Relaxed structures from a DFT study of the reaction N-Zr(NEtMe)3* + NH3 → N-Zr(NH2)(NEtMe)2* + HNEtMe (co-reactant's ligand exchange; following N-H* + Zr(NEtMe)4 → N-Zr(NEtMe)3* + HNEtMe; the grafted Zr is bonded to one NH and one NH2 of the surface) on β-Si3N4(0001) with 6.0 NH2 and 6.0 NH per nm²

They can include metastable forms and reference structures, such as a clean host or a free molecule. Learned potentials proposed many of the starting structures, and made any amorphous part.

A slab (C9H68N72Si45Zr), relaxed in r2SCAN+rVV10 with the first 60 atoms held:
195
Lattice="13.1581 0 0 -6.5791 11.3953 0 0 0 25" pbc="T T F"
H 10.907 0.976 6
H 6.859 1.361 6
H 1.971 1.461 6
H 4.328 4.775 6
H 0.28 5.159 6
H 8.55 5.26 6
H -2.251 8.573 6
H 6.859 8.958 6
H 1.971 9.058 6
H 4.546 1.866 6.36
H -0.657 2.727 6.36
H 9.269 3.005 6.359
H -2.033 5.664 6.36
H 5.922 6.525 6.36
H 2.689 6.803 6.359
H 4.546 9.463 6.36
H -0.657 10.323 6.36
H -3.89 10.602 6.359
N 8.772 0 7.197
Si 10.487 0.212 7.197
Si 7.731 1.379 7.197
Si 1.52 2.207 7.197
N -0.203 2.392 7.197
N 4.609 2.426 7.197
N 8.752 2.779 7.197
N 2.193 3.798 7.197
Si 3.908 4.011 7.197
Si 1.152 5.177 7.197
Si 8.099 6.006 7.197
N -1.97 6.225 7.197
N 6.376 6.191 7.197
N 2.173 6.577 7.197
N -4.386 7.597 7.197
Si -2.672 7.809 7.197
Si 7.731 8.975 7.197
Si 1.52 9.804 7.197
N -0.203 9.989 7.197
N 4.609 10.023 7.197
N -4.406 10.375 7.197
N 4.386 0 8.649
N 10.985 1.02 8.649
N 1.97 1.372 8.649
N 6.783 1.406 8.649
Si 5.059 1.591 8.649
Si -1.152 2.42 8.649
Si 9.251 3.586 8.649
N -2.193 3.799 8.649
N 4.406 4.818 8.649
N 0.203 5.205 8.649
N 8.549 5.171 8.649
Si -1.52 5.389 8.649
Si 5.427 6.218 8.649
Si 2.672 7.384 8.649
N 4.386 7.597 8.649
N -2.173 8.617 8.649
N 1.97 8.969 8.649
N 6.782 9.003 8.649
Si 5.059 9.188 8.649
Si -1.152 10.017 8.649
Si -3.908 11.183 8.649
Si 10.496 0.192 10.093
Si 7.741 1.389 10.095
Si 1.505 2.207 10.101
N -0.219 2.397 10.096
N 4.609 2.408 10.089
N 8.759 2.795 10.094
N 2.191 3.798 10.127
Si 3.911 3.996 10.095
Si 1.16 5.189 10.102
Si 8.088 6.012 10.098
N -1.962 6.213 10.095
N 6.364 6.188 10.093
N 2.181 6.59 10.095
N -4.385 7.603 10.13
Si -2.664 7.8 10.104
Si 7.729 8.988 10.103
Si 1.511 9.804 10.1
N -0.215 9.982 10.099
N 4.619 10.003 10.116
N -4.401 10.388 10.095
N 2.193 11.394 10.119
N 10.966 1.026 11.533
N 6.791 1.428 11.541
Si 5.072 1.578 11.543
Si 9.25 3.612 11.546
N 4.41 4.798 11.545
Si 5.412 6.208 11.547
N 1.948 1.374 11.555
Si -1.169 2.409 11.554
N 0.218 5.228 11.558
N 8.535 5.184 11.552
Si -1.5 5.392 11.557
Si 2.681 7.394 11.555
N 4.39 7.592 11.647
N -2.159 8.594 11.563
N 1.973 8.973 11.555
N 6.789 9 11.558
Si 5.059 9.204 11.635
Si -1.147 9.995 11.57
Si -3.909 11.199 11.554
N -2.19 3.807 11.652
N -2.185 11.383 11.651
N 4.537 2.435 12.916
N 8.737 2.751 12.929
N 6.422 6.214 12.933
N -2.007 6.252 12.944
N -4.411 10.328 12.936
Si 10.489 0.176 12.964
Si 7.717 1.38 13
Si 1.524 2.203 13.019
N -0.177 2.399 12.951
Si 3.882 4.006 12.992
Si 1.144 5.168 13.023
Si 8.116 6.005 13.017
N 2.195 6.523 12.952
Si -2.675 7.823 13.026
Si 7.738 8.956 12.988
Si 1.579 9.826 13.004
N -0.129 9.997 12.959
N 4.605 10.042 13.036
N 8.771 0.03 13.125
N 2.178 3.796 13.162
N -4.38 7.589 13.169
H 4.106 1.803 13.591
H -0.498 3.092 13.628
H -2.395 5.614 13.636
H 2.99 6.404 13.585
H -3.667 10.301 13.632
H -0.463 10.697 13.624
H 9.41 2.854 13.678
H 5.992 6.77 13.667
N 6.69 1.332 14.381
N 2.106 1.397 14.431
H 5.979 2.049 14.426
N 4.328 4.89 14.394
N 0.144 5.088 14.432
N 8.652 5.179 14.443
H 2.136 8.024 14.367
N -2.255 8.728 14.432
N 10.974 0.797 14.513
N 2.196 9.038 14.455
N 6.815 9.009 14.481
H 1.731 0.486 14.65
H 11.91 1.184 14.559
H 5.306 5.058 14.567
H -0.492 5.857 14.586
H -1.283 8.953 14.584
H 8.218 4.291 14.652
H 6.959 9.942 14.909
H 10.344 1.347 15.079
H 7.266 8.375 15.132
H 3.845 4.633 15.243
H 7.128 1.192 15.278
H 2.105 1.978 15.259
H 0.653 4.868 15.278
H 8.683 5.76 15.27
H -2.717 8.458 15.288
H 1.634 9.291 15.262
Zr 4.582 9.745 15.318
H 1.827 11.297 15.67
H 6.449 6.883 15.753
H -4.194 10.314 16.144
N 4.595 7.802 16.233
H 2.924 6.511 16.253
H 0.063 1.452 16.457
H 5.295 5.82 16.517
C 5.658 6.854 16.505
N 6.182 10.75 16.476
C 2.05 11.185 16.734
N 3.306 10.492 16.847
C 3.359 7.327 16.863
H 2.635 8.143 16.852
C 12.618 0.704 16.999
H 11.577 1.032 16.957
H 9.307 1.856 16.967
H 7.071 8.94 17.053
C -4.569 10.457 17.162
H 1.221 10.582 17.169
H 7.578 1.621 17.286
C 7.132 10.005 17.29
H 2.117 0.12 17.406
C 8.569 1.171 17.398
H 6.136 7.013 17.484
H -3.923 9.893 17.842
H -0.234 0.76 18.053
C 3.675 10.277 18.229
C 3.475 6.819 18.303
H 4.517 9.59 18.291
H 4.041 5.889 18.375
H 6.847 10.072 18.355
H 8.769 1.106 18.467
H 2.476 6.625 18.699
H 2.84 9.837 18.804
H 3.971 11.198 18.752
H 3.954 7.555 18.95

A slab (C9H68N72Si45Zr), relaxed in r2SCAN+rVV10 with the first 60 atoms held:
195
Lattice="13.1581 0 0 -6.5791 11.3953 0 0 0 25" pbc="T T F"
H 10.907 0.976 6
H 6.859 1.361 6
H 1.971 1.461 6
H 4.328 4.775 6
H 0.28 5.159 6
H 8.55 5.26 6
H -2.251 8.573 6
H 6.859 8.958 6
H 1.971 9.058 6
H 4.546 1.866 6.36
H -0.657 2.727 6.36
H 9.269 3.005 6.359
H -2.033 5.664 6.36
H 5.922 6.525 6.36
H 2.689 6.803 6.359
H 4.546 9.463 6.36
H -0.657 10.323 6.36
H -3.89 10.602 6.359
N 8.772 0 7.197
Si 10.487 0.212 7.197
Si 7.731 1.379 7.197
Si 1.52 2.207 7.197
N -0.203 2.392 7.197
N 4.609 2.426 7.197
N 8.752 2.779 7.197
N 2.193 3.798 7.197
Si 3.908 4.011 7.197
Si 1.152 5.177 7.197
Si 8.099 6.006 7.197
N -1.97 6.225 7.197
N 6.376 6.191 7.197
N 2.173 6.577 7.197
N -4.386 7.597 7.197
Si -2.672 7.809 7.197
Si 7.731 8.975 7.197
Si 1.52 9.804 7.197
N -0.203 9.989 7.197
N 4.609 10.023 7.197
N -4.406 10.375 7.197
N 4.386 0 8.649
N 10.985 1.02 8.649
N 1.97 1.372 8.649
N 6.783 1.406 8.649
Si 5.059 1.591 8.649
Si -1.152 2.42 8.649
Si 9.251 3.586 8.649
N -2.193 3.799 8.649
N 4.406 4.818 8.649
N 0.203 5.205 8.649
N 8.549 5.171 8.649
Si -1.52 5.389 8.649
Si 5.427 6.218 8.649
Si 2.672 7.384 8.649
N 4.386 7.597 8.649
N -2.173 8.617 8.649
N 1.97 8.969 8.649
N 6.782 9.003 8.649
Si 5.059 9.188 8.649
Si -1.152 10.017 8.649
Si -3.908 11.183 8.649
Si 10.497 0.193 10.097
Si 7.743 1.39 10.094
Si 1.504 2.207 10.099
N -0.22 2.395 10.099
N 4.61 2.41 10.087
N 8.76 2.796 10.095
N 2.191 3.797 10.127
Si 3.912 3.997 10.094
Si 1.159 5.188 10.101
Si 8.087 6.012 10.099
N -1.962 6.212 10.096
N 6.363 6.189 10.094
N 2.181 6.588 10.094
N -4.386 7.602 10.133
Si -2.664 7.8 10.104
Si 7.728 8.988 10.103
Si 1.511 9.804 10.097
N -0.215 9.98 10.098
N 4.618 10.003 10.118
N -4.399 10.386 10.092
N 2.193 11.394 10.118
N 10.966 1.022 11.543
N 1.952 1.371 11.547
N 6.794 1.43 11.541
Si 5.075 1.578 11.539
Si 9.253 3.613 11.547
N 4.411 4.798 11.545
Si 5.411 6.211 11.547
N 1.969 8.969 11.55
Si -3.9 11.199 11.545
Si -1.166 2.403 11.561
N 0.219 5.226 11.56
N 8.534 5.186 11.556
Si -1.5 5.391 11.559
Si 2.682 7.392 11.552
N 4.39 7.594 11.645
N -2.162 8.593 11.565
N 6.788 9.007 11.56
Si 5.056 9.207 11.639
Si -1.147 9.993 11.568
N -2.179 11.384 11.643
N -2.187 3.804 11.658
N 4.542 2.432 12.911
N 8.743 2.748 12.929
N 6.419 6.223 12.934
N -2.015 6.253 12.944
N 2.201 6.513 12.947
N -4.389 10.323 12.924
Si 10.487 0.17 12.977
Si 7.719 1.38 12.999
Si 1.535 2.195 13.013
N -0.169 2.383 12.958
Si 3.887 4.001 12.99
Si 1.146 5.162 13.023
Si 8.113 6.009 13.021
Si -2.679 7.824 13.03
Si 7.74 8.968 12.986
Si 1.575 9.822 12.996
N -0.133 9.997 12.958
N 4.603 10.038 13.045
N 8.766 0.025 13.118
N 2.182 3.79 13.163
N 8.769 7.596 13.188
H 4.102 1.8 13.581
H -0.491 3.076 13.635
H -2.401 5.615 13.637
H 2.998 6.394 13.578
H -3.639 10.283 13.613
H -0.462 10.698 13.623
H 9.427 2.841 13.669
H 5.988 6.772 13.672
H 2.119 7.996 14.316
N 6.696 1.346 14.386
N 2.16 1.382 14.405
H 5.979 2.059 14.417
N 4.345 4.875 14.394
N 0.145 5.085 14.43
N 8.649 5.176 14.443
N -2.252 8.729 14.436
N 2.193 9.008 14.427
N 10.92 0.788 14.546
H 5.326 5.047 14.546
N 6.817 9.102 14.484
H 1.82 0.454 14.605
H 8.227 4.278 14.63
H -0.491 5.854 14.588
H -1.28 8.954 14.586
H 11.863 1.141 14.653
H 6.898 10.082 14.781
H 10.275 1.357 15.075
H 2.135 1.947 15.243
H 3.886 4.592 15.247
H 7.344 8.598 15.189
H 7.143 1.233 15.282
H 0.645 4.85 15.278
H 8.652 5.747 15.277
H -2.71 8.453 15.293
H 1.655 9.249 15.252
Zr 4.529 9.693 15.343
H 1.868 11.32 15.583
H 6.562 7.009 15.757
H 0.033 2.071 16.007
H 3.037 6.342 16.171
N 4.621 7.737 16.187
H 5.487 5.817 16.447
C 5.754 6.88 16.477
N 6.014 10.741 16.588
C 1.992 11.16 16.656
C 3.41 7.176 16.794
H 2.637 7.944 16.779
N 3.142 10.317 16.844
H 0.451 9.622 16.87
H -5.013 10.562 16.895
H 11.245 0.875 17.032
H -0.164 11.276 16.973
H 8.744 0.77 17.102
C 0.047 1.755 17.052
H 7.224 9.061 17.051
C 7.177 10.139 17.22
C 0.675 10.628 17.24
C 12.26 0.575 17.294
H 1.077 1.498 17.313
H 6.178 7.053 17.479
H -0.247 2.609 17.669
C 3.549 6.665 18.23
C 3.42 10.114 18.249
H 4.169 5.77 18.299
H 7.141 10.266 18.314
H 0.718 10.569 18.328
H 12.247 0.387 18.38
H 4.415 9.687 18.378
H 2.561 6.409 18.62
H 2.704 9.433 18.732
H 3.384 11.062 18.812
H 3.981 7.425 18.882

A slab (C9H68N72Si45Zr), relaxed in r2SCAN+rVV10 with the first 60 atoms held:
195
Lattice="13.1581 0 0 -6.5791 11.3953 0 0 0 25" pbc="T T F"
H 10.907 0.976 6
H 6.859 1.361 6
H 1.971 1.461 6
H 4.328 4.775 6
H 0.28 5.159 6
H 8.55 5.26 6
H -2.251 8.573 6
H 6.859 8.958 6
H 1.971 9.058 6
H 4.546 1.866 6.36
H -0.657 2.727 6.36
H 9.269 3.005 6.359
H -2.033 5.664 6.36
H 5.922 6.525 6.36
H 2.689 6.803 6.359
H 4.546 9.463 6.36
H -0.657 10.323 6.36
H -3.89 10.602 6.359
N 8.772 0 7.197
Si 10.487 0.212 7.197
Si 7.731 1.379 7.197
Si 1.52 2.207 7.197
N -0.203 2.392 7.197
N 4.609 2.426 7.197
N 8.752 2.779 7.197
N 2.193 3.798 7.197
Si 3.908 4.011 7.197
Si 1.152 5.177 7.197
Si 8.099 6.006 7.197
N -1.97 6.225 7.197
N 6.376 6.191 7.197
N 2.173 6.577 7.197
N -4.386 7.597 7.197
Si -2.672 7.809 7.197
Si 7.731 8.975 7.197
Si 1.52 9.804 7.197
N -0.203 9.989 7.197
N 4.609 10.023 7.197
N -4.406 10.375 7.197
N 4.386 0 8.649
N 10.985 1.02 8.649
N 1.97 1.372 8.649
N 6.783 1.406 8.649
Si 5.059 1.591 8.649
Si -1.152 2.42 8.649
Si 9.251 3.586 8.649
N -2.193 3.799 8.649
N 4.406 4.818 8.649
N 0.203 5.205 8.649
N 8.549 5.171 8.649
Si -1.52 5.389 8.649
Si 5.427 6.218 8.649
Si 2.672 7.384 8.649
N 4.386 7.597 8.649
N -2.173 8.617 8.649
N 1.97 8.969 8.649
N 6.782 9.003 8.649
Si 5.059 9.188 8.649
Si -1.152 10.017 8.649
Si -3.908 11.183 8.649
Si 10.497 0.193 10.097
Si 7.743 1.389 10.094
Si 1.504 2.207 10.099
N -0.22 2.395 10.098
N 4.61 2.41 10.087
N 8.76 2.796 10.095
N 2.191 3.798 10.126
Si 3.911 3.997 10.094
Si 1.159 5.189 10.102
Si 8.087 6.012 10.099
N -1.963 6.212 10.096
N 6.364 6.19 10.093
N 2.181 6.589 10.093
N -4.386 7.602 10.133
Si -2.665 7.8 10.105
Si 7.728 8.988 10.104
Si 1.511 9.803 10.098
N -0.215 9.979 10.099
N 4.619 10.004 10.118
N -4.399 10.386 10.092
N 2.193 11.394 10.119
N 10.965 1.023 11.541
N 1.953 1.371 11.546
N 6.794 1.428 11.539
Si 5.076 1.578 11.539
Si 9.252 3.612 11.548
N 4.411 4.799 11.544
Si 5.411 6.211 11.547
Si -3.901 11.198 11.545
Si -1.166 2.404 11.561
N 0.218 5.227 11.559
N 8.534 5.185 11.556
Si -1.501 5.392 11.559
Si 2.682 7.392 11.552
N 4.389 7.594 11.645
N -2.162 8.594 11.565
N 1.97 8.969 11.552
N 6.787 9.007 11.561
Si 5.055 9.207 11.64
Si -1.146 9.993 11.569
N -2.179 11.383 11.644
N -2.187 3.804 11.658
N 4.543 2.433 12.91
N 8.74 2.748 12.929
N 6.418 6.222 12.934
N -2.016 6.254 12.945
N 2.203 6.512 12.947
N -4.392 10.324 12.924
Si 10.485 0.173 12.975
Si 7.717 1.38 12.999
Si 1.536 2.194 13.012
N -0.168 2.383 12.957
Si 3.886 4.002 12.989
Si 1.146 5.16 13.022
Si 8.111 6.009 13.021
Si -2.682 7.825 13.029
Si 7.737 8.969 12.989
Si 1.577 9.823 13
N -0.132 9.996 12.96
N 4.596 10.038 13.044
N 8.766 0.026 13.125
N 2.182 3.79 13.161
N 8.767 7.595 13.186
H 4.104 1.801 13.582
H -0.489 3.075 13.635
H -2.401 5.615 13.638
H 3.003 6.385 13.573
H -3.644 10.287 13.615
H -0.462 10.7 13.622
H 9.418 2.846 13.674
H 5.987 6.773 13.671
H 2.154 7.993 14.294
N 6.691 1.341 14.38
N 2.163 1.382 14.402
H 5.979 2.058 14.415
N 4.339 4.88 14.392
N 0.145 5.082 14.429
N 8.647 5.176 14.444
N -2.258 8.732 14.434
N 2.192 9.004 14.433
N 10.929 0.793 14.54
H 5.32 5.053 14.55
N 6.813 9.096 14.484
H 1.815 0.457 14.607
H 11.871 1.152 14.641
H 8.219 4.281 14.637
H -0.493 5.848 14.586
H -1.285 8.956 14.581
H 6.906 10.067 14.808
H 10.283 1.35 15.079
H 2.143 1.948 15.238
H 3.875 4.605 15.245
H 7.32 8.563 15.182
H 1.611 9.201 15.241
H 7.137 1.223 15.276
H 0.646 4.85 15.277
H 8.654 5.75 15.276
H -2.714 8.454 15.291
Zr 4.52 9.716 15.344
H 6.53 6.989 15.741
H 1.667 11.157 15.666
H 0.067 2.077 16.002
H 2.991 6.393 16.156
N 4.606 7.755 16.188
H 5.444 5.822 16.453
C 5.728 6.881 16.472
N 6.026 10.744 16.586
C 1.883 11.029 16.729
C 3.388 7.207 16.793
H 2.629 7.99 16.798
N 3.159 10.373 16.851
H 11.283 0.896 17.034
H 9.045 1.728 16.966
C 0.092 1.753 17.045
H 7.205 9.034 17.021
H -5.032 10.542 17.035
H 1.068 10.395 17.145
C 12.295 0.585 17.291
H 7.338 1.407 17.325
H 1.124 1.487 17.292
C 7.14 10.096 17.26
C 8.353 1.006 17.409
H 6.166 7.053 17.467
H -0.189 2.605 17.671
C 3.521 6.663 18.218
C 3.458 10.079 18.237
H 4.109 5.744 18.262
H 4.392 9.522 18.311
H 12.284 0.396 18.378
H 7.023 10.148 18.355
H 8.579 0.945 18.474
H 2.528 6.436 18.611
H 2.662 9.469 18.699
H 3.984 7.391 18.883
H 3.568 10.976 18.86

A slab (C9H68N72Si45Zr), relaxed in r2SCAN+rVV10 with the first 60 atoms held:
195
Lattice="13.1581 0 0 -6.5791 11.3953 0 0 0 25" pbc="T T F"
H 10.907 0.976 6
H 6.859 1.361 6
H 1.971 1.461 6
H 4.328 4.775 6
H 0.28 5.159 6
H 8.55 5.26 6
H -2.251 8.573 6
H 6.859 8.958 6
H 1.971 9.058 6
H 4.546 1.866 6.36
H -0.657 2.727 6.36
H 9.268 3.005 6.359
H -2.033 5.664 6.36
H 5.922 6.525 6.36
H 2.69 6.803 6.359
H 4.546 9.463 6.36
H -0.657 10.323 6.36
H -3.89 10.602 6.359
N 8.772 0 7.197
Si 10.487 0.212 7.197
Si 7.731 1.378 7.197
Si 1.52 2.207 7.197
N -0.203 2.392 7.197
N 4.609 2.426 7.197
N 8.752 2.779 7.197
N 2.193 3.798 7.197
Si 3.908 4.011 7.197
Si 1.152 5.177 7.197
Si 8.099 6.006 7.197
N -1.97 6.225 7.197
N 6.376 6.19 7.197
N 2.173 6.577 7.197
N -4.386 7.597 7.197
Si -2.672 7.809 7.197
Si 7.731 8.975 7.197
Si 1.52 9.804 7.197
N -0.203 9.989 7.197
N 4.609 10.023 7.197
N -4.406 10.375 7.197
N 4.386 0 8.649
N 10.985 1.02 8.649
N 1.97 1.372 8.649
N 6.782 1.406 8.649
Si 5.059 1.591 8.649
Si -1.152 2.42 8.649
Si 9.251 3.586 8.649
N -2.193 3.798 8.649
N 4.406 4.818 8.649
N 0.203 5.205 8.649
N 8.549 5.171 8.649
Si -1.52 5.39 8.649
Si 5.427 6.218 8.649
Si 2.672 7.384 8.649
N 4.386 7.597 8.649
N -2.173 8.617 8.649
N 1.97 8.969 8.649
N 6.782 9.003 8.649
Si 5.059 9.188 8.649
Si -1.152 10.017 8.649
Si -3.908 11.183 8.649
Si 10.492 0.198 10.099
Si 7.741 1.388 10.1
Si 1.508 2.213 10.094
N -0.218 2.388 10.092
N 4.612 2.413 10.097
N 8.757 2.795 10.096
N 2.191 3.801 10.128
Si 3.911 4.003 10.099
Si 1.157 5.193 10.108
Si 8.085 6.01 10.101
N -1.961 6.21 10.098
N 6.361 6.195 10.094
N 2.18 6.594 10.099
N -4.386 7.6 10.129
Si -2.665 7.795 10.102
Si 7.736 8.989 10.105
Si 1.508 9.803 10.103
N -0.217 9.986 10.094
N 4.618 10.009 10.096
N -4.401 10.393 10.099
N 2.193 11.394 10.124
N 1.97 1.386 11.549
Si 5.077 1.575 11.545
Si -1.171 2.404 11.545
N 4.406 4.812 11.544
N 10.98 1.004 11.55
N 6.796 1.404 11.554
Si 9.245 3.609 11.555
N 0.219 5.217 11.563
N 8.536 5.184 11.556
Si -1.498 5.388 11.564
Si 5.416 6.213 11.555
Si 2.662 7.401 11.566
N -2.17 8.598 11.556
N 1.952 8.977 11.559
N 6.797 9.024 11.562
Si 5.076 9.188 11.562
Si -1.162 9.998 11.553
Si -3.911 11.2 11.561
N -2.191 11.386 11.644
N -2.193 3.799 11.654
N 4.384 7.601 11.657
N -0.157 2.394 12.92
N 4.571 2.454 12.914
N 8.739 2.739 12.938
N 6.427 6.224 12.933
N -2.009 6.254 12.948
N -0.156 10.01 12.936
N 4.569 10.061 12.942
Si 10.478 0.235 13.022
Si 7.729 1.365 13.012
Si 1.537 2.245 12.982
Si 3.925 4.032 13.012
Si 8.121 6.022 13.018
N 2.154 6.539 12.954
Si -2.676 7.828 13.023
Si 7.723 8.977 13.03
Si 1.539 9.804 13.026
N -4.419 10.357 12.96
Si 1.128 5.171 13.054
N 8.768 0.001 13.178
N 2.217 3.816 13.165
N -4.383 7.613 13.181
H 9.5 2.684 13.615
H -0.521 3.054 13.606
H -2.432 5.626 13.631
H 2.9 6.509 13.648
H 6.077 6.887 13.624
H 4.168 9.429 13.634
H -3.668 10.306 13.648
H -0.547 10.616 13.652
H 4.728 1.933 13.766
N 10.868 1.147 14.424
N 4.389 4.87 14.427
N 8.689 5.196 14.428
N -2.239 8.737 14.432
N 6.726 8.896 14.439
N 2.093 8.986 14.44
N 6.745 1.359 14.455
N 0.25 4.973 14.502
N 1.841 1.584 14.58
H 8.392 4.243 14.573
H 5.361 5.104 14.558
H -0.533 5.601 14.635
H 1.774 8.044 14.613
H -1.249 8.851 14.599
H 6.065 9.643 14.597
H 1.393 0.681 14.712
H 11.809 1.392 14.701
H 2.827 1.452 14.78
H 6.411 2.265 14.76
H 7.206 0.906 15.234
H 10.304 0.933 15.233
H 3.944 4.509 15.268
H 8.646 5.735 15.282
H -2.691 8.386 15.266
H 7.214 8.651 15.29
H 2.112 9.535 15.288
Zr 0.996 3.712 16.046
H 3.223 6.417 16.187
H -0.019 6.859 16.236
H -2.294 5.94 16.362
H 11.098 3.398 16.543
H 4.501 2.346 16.735
H 0.984 0.603 16.774
N -0.316 2.235 16.762
H 12.441 0.176 16.872
N 2.913 3.757 16.945
H 2.892 1.64 16.968
H 10.818 1.755 17.134
C 0.035 0.905 17.228
C 11.504 2.615 17.187
C -1.883 6.449 17.238
C -0.353 6.441 17.191
C 3.531 2.48 17.251
H 4.754 4.71 17.265
C 3.243 6.233 17.264
H -2.27 7.472 17.263
N 0.218 5.12 17.369
C 3.696 4.815 17.572
H 2.251 6.429 17.664
H 3.946 6.943 17.706
H 0.029 7.118 17.974
H -2.251 5.934 18.128
H -1.691 2.986 18.22
H 3.732 2.377 18.328
C 0.168 0.769 18.744
H 3.702 4.665 18.665
C 0.318 4.787 18.778
H 0.639 3.752 18.911
H -6.175 11.133 19.018
H 0.968 1.412 19.118
H 12.403 1.046 19.254
H -0.638 4.903 19.31
H 1.051 5.429 19.294

A slab (C9H68N72Si45Zr), relaxed in r2SCAN+rVV10 with the first 60 atoms held:
195
Lattice="13.1581 0 0 -6.5791 11.3953 0 0 0 27.5" pbc="T T F"
H 10.907 0.976 6
H 6.859 1.361 6
H 1.971 1.461 6
H 4.328 4.775 6
H 0.28 5.159 6
H 8.55 5.26 6
H -2.251 8.573 6
H 6.859 8.958 6
H 1.971 9.058 6
H 4.546 1.866 6.36
H -0.657 2.727 6.36
H 9.268 3.005 6.359
H -2.033 5.664 6.36
H 5.922 6.525 6.36
H 2.69 6.803 6.359
H 4.546 9.463 6.36
H -0.657 10.323 6.36
H -3.89 10.602 6.359
N 8.772 0 7.197
Si 10.487 0.212 7.197
Si 7.731 1.378 7.197
Si 1.52 2.207 7.197
N -0.203 2.392 7.197
N 4.609 2.426 7.197
N 8.752 2.779 7.197
N 2.193 3.798 7.197
Si 3.908 4.011 7.197
Si 1.152 5.177 7.197
Si 8.099 6.006 7.197
N -1.97 6.225 7.197
N 6.376 6.19 7.197
N 2.173 6.577 7.197
N -4.386 7.597 7.197
Si -2.672 7.809 7.197
Si 7.731 8.975 7.197
Si 1.52 9.804 7.197
N -0.203 9.989 7.197
N 4.609 10.023 7.197
N -4.406 10.375 7.197
N 4.386 0 8.649
N 10.985 1.02 8.649
N 1.97 1.372 8.649
N 6.782 1.406 8.649
Si 5.059 1.591 8.649
Si -1.152 2.42 8.649
Si 9.251 3.586 8.649
N -2.193 3.798 8.649
N 4.406 4.818 8.649
N 0.203 5.205 8.649
N 8.549 5.171 8.649
Si -1.52 5.39 8.649
Si 5.427 6.218 8.649
Si 2.672 7.384 8.649
N 4.386 7.597 8.649
N -2.173 8.617 8.649
N 1.97 8.969 8.649
N 6.782 9.003 8.649
Si 5.059 9.188 8.649
Si -1.152 10.017 8.649
Si -3.908 11.183 8.649
Si 10.491 0.198 10.099
Si 7.741 1.388 10.1
Si 1.508 2.213 10.095
N -0.218 2.388 10.092
N 4.612 2.413 10.097
N 8.757 2.795 10.096
N 2.191 3.801 10.127
Si 3.911 4.003 10.099
Si 1.157 5.193 10.108
Si 8.085 6.01 10.101
N -1.961 6.21 10.098
N 6.361 6.195 10.094
N 2.18 6.594 10.099
N -4.387 7.6 10.128
Si -2.665 7.795 10.102
Si 7.737 8.989 10.105
Si 1.508 9.803 10.103
N -0.217 9.986 10.094
N 4.618 10.009 10.096
N -4.401 10.393 10.099
N 2.193 11.394 10.124
N 1.97 1.386 11.549
Si 5.077 1.575 11.545
Si -1.171 2.404 11.546
N 4.405 4.812 11.544
N 10.979 1.004 11.55
N 6.796 1.404 11.554
Si 9.245 3.609 11.555
N 0.219 5.217 11.563
N 8.536 5.184 11.556
Si -1.498 5.387 11.564
Si 5.416 6.213 11.555
Si 2.662 7.401 11.566
N -2.17 8.598 11.556
N 1.952 8.977 11.559
N 6.797 9.024 11.562
Si 5.076 9.188 11.562
Si -1.161 9.998 11.553
Si -3.911 11.2 11.561
N -2.191 11.386 11.645
N -2.193 3.799 11.654
N 4.384 7.601 11.657
N -0.157 2.394 12.92
N 4.572 2.454 12.914
N 8.738 2.739 12.938
N 6.427 6.224 12.933
N -2.009 6.254 12.948
N -0.156 10.01 12.936
N 4.57 10.061 12.942
Si 10.478 0.235 13.022
Si 7.729 1.365 13.013
Si 1.537 2.245 12.983
Si 3.925 4.032 13.012
Si 8.121 6.022 13.018
N 2.154 6.539 12.954
Si -2.676 7.828 13.023
Si 7.722 8.977 13.03
Si 1.539 9.804 13.026
N -4.419 10.357 12.96
Si 1.128 5.171 13.054
N 8.768 0 13.178
N 2.217 3.816 13.164
N -4.383 7.613 13.181
H 9.499 2.687 13.617
H -0.521 3.053 13.606
H -2.431 5.626 13.631
H 2.9 6.509 13.647
H 6.076 6.885 13.625
H 4.169 9.429 13.634
H -3.669 10.307 13.648
H -0.547 10.616 13.652
H 4.728 1.933 13.766
N 10.868 1.147 14.425
N 4.387 4.871 14.427
N 8.688 5.197 14.429
N -2.24 8.737 14.432
N 6.726 8.896 14.44
N 2.094 8.986 14.44
N 6.745 1.358 14.456
N 0.249 4.973 14.501
N 1.84 1.583 14.58
H 8.386 4.246 14.577
H 5.36 5.103 14.56
H -0.534 5.602 14.633
H 1.776 8.043 14.613
H -1.249 8.85 14.599
H 6.066 9.643 14.598
H 1.392 0.681 14.712
H 11.809 1.393 14.701
H 2.826 1.45 14.781
H 6.411 2.263 14.761
H 7.206 0.904 15.234
H 10.304 0.933 15.233
H 3.94 4.511 15.268
H 8.648 5.738 15.281
H -2.692 8.386 15.267
H 7.214 8.65 15.289
H 2.113 9.535 15.288
Zr 0.994 3.717 16.049
H 3.222 6.421 16.187
H -0.022 6.864 16.234
H -2.297 5.946 16.363
H 11.096 3.402 16.537
H 4.497 2.347 16.731
H 0.979 0.607 16.778
N -0.318 2.24 16.763
H 12.436 0.182 16.88
N 2.912 3.761 16.945
H 2.887 1.644 16.972
H 10.815 1.762 17.135
C 0.032 0.911 17.232
C 11.501 2.622 17.185
C -0.355 6.447 17.189
C -1.884 6.456 17.238
C 3.529 2.484 17.251
H 4.755 4.713 17.258
C 3.244 6.237 17.264
H -2.272 7.479 17.263
N 0.215 5.126 17.368
C 3.698 4.819 17.569
H 2.252 6.432 17.665
H 3.947 6.946 17.706
H 0.028 7.124 17.971
H -2.252 5.942 18.129
H -1.695 2.998 18.216
H 3.734 2.381 18.328
C 0.166 0.78 18.749
H 3.708 4.668 18.662
C 0.316 4.794 18.778
H 0.637 3.759 18.912
H -6.181 11.144 19.027
H 0.969 1.422 19.119
H 12.402 1.063 19.259
H -0.639 4.91 19.31
H 1.049 5.436 19.293
